{"formula": "the reaction C2H2* → 2 CH* on Ru(0001)", "xc": "harmonic transition-state theory on r2SCAN+rVV10//rev-vdW-DF2", "remark": "the same calculation in rev-vdW-DF2 missed its lab check on barriers", "log₁₀ of the forward rate constant k_f (s⁻¹) at 200 °C": 4.5, "log₁₀ of the forward rate constant k_f (s⁻¹) at 300 °C": 6.0, "log₁₀ of the forward rate constant k_f (s⁻¹) at 400 °C": 7.0, "log10 of the reverse rate coefficient in s⁻¹ per surface site at 300 °C, for unit coverages of the reacting species": 1.0, "log10 of the reaction probability per gas-surface collision at 300 °C": 0.0}
{"formula": "the reaction Rh(EtCp)* → Rh* + (EtCp)* on Rh(211)", "xc": "non-spin-polarized r2SCAN+rVV10//rev-vdW-DF2", "remark": "the same calculation in rev-vdW-DF2 missed its lab check; these minima needn't be the lowest", "forward energy barrier measured from the nearest reactant-side minimum along the reaction path [eV]": 0.057, "reverse barrier from the local minimum just after the transition state [eV]": 0.317}
{"formula": "amorphous In-Ga-Zn oxide (In:Ga:Zn = 4:2:3)", "case": "O atom (bonded to 1 In and 3 Zn at 1.97 to 2.14 Å), defect-free, quenched sample 6", "xc": "HSE06 on r2SCAN geometries", "remark": "such values missed their lab check; a learned potential made the glass", "¹⁷O quadrupole coupling constant (C_Q) [MHz]": 2.61}
{"formula": "amorphous In-Ga-O with In:Ga = 2:1", "case": "O atom (neighbours Ga at 1.91 Å (which has 5 O), In at 2.23 Å (6 O), In at 2.47 Å (6 O), In at 2.50 Å (6 O), In at 2.52 Å (5 O); 2.79 Å from the defect) at interstitial H (charge -1; as H on metal; nearest metals In at 1.8 Å, In at 2.2 Å, Ga at 2.3 Å, In at 2.6 Å and Ga at 3.5 Å)", "xc": "LAK ΔSCF on r2SCAN geometries", "remark": "not checked against measurements; a learned potential made the glass; usually not the lowest form at this charge; without the cell's charged background, about 0.2 eV higher per unit of positive charge", "XPS chemical shift ΔE_b of the O 1s level relative to its mean in the defect-free film [eV]": -0.24}
{"formula": "amorphous InGaZnO4 (cooled at 270 K/ps)", "case": "O atom (bonded to 1 In, 1 Ga and 1 Zn; 2.39 Å from the defect) at interstitial H (charge -1; as H on metal; nearest metals Ga at 1.7 Å, Ga at 1.8 Å, Ga at 2.5 Å, In at 2.8 Å and Ga at 3.2 Å)", "xc": "DFT (r2SCAN)", "remark": "such values missed their lab check; a learned potential made the glass; usually not the lowest form at this charge; includes a lasting rearrangement of the glass", "¹⁷O quadrupole coupling constant (C_Q) [MHz]": 4.51, "asymmetry η_Q of the quadrupole coupling tensor": 0.43}
{"formula": "an O vacancy in amorphous In-Ga oxide (In:Ga = 1:2)", "case": "mean over samples", "xc": "DFT (r2SCAN)", "remark": "a learned potential made the glass; not checked against measurements", "long-range diffusion barrier relative to the most stable site, q = +2 [eV]": 1.40}
{"formula": "boron carbide", "sg": "Cm", "case": "Co interstitial (Co(i))", "xc": "r2SCAN with HSE06 band edges", "remark": "a lower state may be missing", "max. stable charge state q [e]": 2, "minimum stable charge state [e]": -1}
{"formula": "amorphous phase of In-Ga-Zn-O with 5:1:6 cation stoichiometry", "case": "O atom (neighbours Ga at 1.85 Å (which has 4 O), In at 2.03 Å (5 O), In at 2.18 Å (5 O); 2.85 Å from the defect) at an O vacancy holding one H (charge +1; as H on metal; the missing O was bonded to 3 In; nearest metals In at 2.1 Å, In at 2.3 Å, In at 2.6 Å, In at 2.9 Å and In at 3.3 Å)", "xc": "r2SCAN ΔSCF", "remark": "not checked against measurements; a learned potential made the glass; without the cell's charged background, about 0.2 eV higher per unit of positive charge", "XPS chemical shift ΔE_b of the O 1s level relative to its mean in the defect-free film [eV]": 0.33}
{"formula": "a free-standing (010) film of 6 cation layers cut from antipolar orthorhombic (Pbca) HfO2", "case": "indexed on a 10.0 × 5.2 × 5.0 Å cell, bare", "xc": "one-shot HSE06 on r2SCAN+rVV10 orbitals and geometries", "remark": "this method missed its lab check; the k-mesh can miss a band edge", "depth of the bulk valence band maximum below the average of the two surface vacuum levels [eV]": 10.05}
{"formula": "a-SiO2 (4.1 OH/nm²)", "case": "reaction O-H* + Ru(EtCp)2 → O-Ru(EtCp)* + EtCpH (Ru(EtCp)2 = bis(ethylcyclopentadienyl)ruthenium) at a full inhibitor layer of 1,3-dimethylimidazol-2-ylidene (bound by IMe + H* → C5H9N2*; 0.7 per nm²), A = 1.45 nm² per cell", "xc": "rev-vdW-DF2//r2SCAN+rVV10", "remark": "not checked against measurements; one patch of a glass that a learned potential made; the slab has a lower form", "transition-state level, with the zero of energy at the separated reactants [eV]": 1.08, "energy barrier with respect to the adsorbed state [eV]": 1.96, "reaction energy with the products still adsorbed, referenced to the separated reactants [eV]": 0.11, "reaction energy from the separated reactants to the separated products [eV]": 1.88}
{"formula": "gas-phase reaction W(NtBu)2(NEt2)2 → W(NtBu)2(NEt2) + NEt2", "xc": "a collision-limit estimate on PBE0-D3(BJ)", "remark": "not checked against measurements", "upper-bound log10 k(p→∞) at 200 °C, with k in s⁻¹": -17.3, "upper-bound log10 k(p→∞) at 300 °C, with k in s⁻¹": -10.6, "upper-bound log10 k(p→∞) at 400 °C, with k in s⁻¹": -5.9}
{"formula": "two-step (AB) thermal ALD of Mo on single-crystal Mo(110), A = MoCl4, B = CH3CH2OH", "case": "doses: 10 Pa for 2 s then 100 Pa for 10 s, with 5 s purges", "xc": "a mean-field microkinetic model on r2SCAN+rVV10//rev-vdW-DF2 (worse than guessing on published processes)", "remark": "this model missed its lab check; no growth of Mo, with solid MoC favoured; that may be false, as this functional puts deposition too far uphill", "net Mo GPC at 200 °C [atoms/nm²]": 0.00}
{"formula": "glassy In2O3", "case": "O atom (bonded to 3 In; 2.44 Å from the defect) at an O vacancy holding one H (charge +1; as H on metal; the missing O was bonded to 4 In; nearest metals In at 2.2 Å, In at 2.2 Å, In at 2.4 Å, In at 2.6 Å and In at 3.6 Å)", "xc": "LAK on r2SCAN geometries", "remark": "such values missed their lab check; a learned potential made the glass; includes a lasting rearrangement of the glass", "¹⁷O quadrupole coupling constant (C_Q) [MHz]": 5.66}
{"formula": "HZO", "sg": "Pc", "case": "W-on-Hf substitution (WHf), total magnetization (μB): 2 for q = 0, 3 for q = -1", "xc": "DFT (r2SCAN)", "configuration coordinate displacement ΔQ for the 0/-1 transition [amu^½ Å]": 4.39, "largest atom displacement on changing charge state, 0/-1 [angstrom]": 0.32}
{"formula": "clean copper (111) surface", "case": "ordered monolayer of the phosphonic acid C11H25O3P (R-PO(OH)2 → RPO3H* + ½ H2, R = undecyl), 5.21 molecules per square nanometre, with 2 in the computational cell", "xc": "rev-vdW-DF2", "remark": "this kind of calculation missed its lab check; such changes were mostly too negative", "work function change upon coating [eV]": -1.08}
{"formula": "HfF4 in its bulk form", "sg": "C2/c", "case": "etch reaction HfF4(s) + 2 HCOOH(g) → HfF2(HCOO)2(g) + 2 HF(g)", "xc": "HSE06-D3(BJ)//r2SCAN+rVV10", "remark": "only r2SCAN+rVV10 has a lab check's verdict", "ΔE_rxn per atom removed (overall reaction) [eV]": 2.72}